First-principles data

formula; symmetry; theory; bulk elastic modulus [GPa]
Pt3LaSb; I4mm, No. 107; PET-OMat-S (machine-learned potential); 122
Cd2Cu4SiGeSe4Te4; P1, No. 1; PET-MAD-S 1.6 (machine-learned potential); 55
Al2Ga2N3P; R3m, No. 160; PET-OMat-S (machine-learned potential); 136
GaIrSrO6; P312, No. 149; PBEsol; 98
TiZrN; Pmmn, No. 59; PBEsol; 161
KNa2Au3As2; R-3m; PBEsol; 35
Pd2AgY3Si2Ge; Amm2, No. 38; PET-OMat-S (machine-learned potential); 95
Pt3Cs2S4; Fmmm, No. 69; SevenNet-0+D3(BJ) (machine-learned potential); 20